Crystal  Theory  Remark  Result
the gas-phase reaction Zr(NMe2)4 → ZrH(NMe2)3 + MeN=CH2  ωB97M(2)//PBE0-D3(BJ)  not checked against measurements; the saddle lies below the separated products  ΔH‡ (298 K), one step 168.4 kJ/mol
bimolecular gas-phase exchange SiH2Cl2 + SiH2I2 → SiHCl2I + SiH3I  ωB97M-V//ωB97X-D3(BJ)  not checked against measurements  enthalpic barrier at 298 K from infinitely separated reactants along the singlet reaction path 173.2 kJ/mol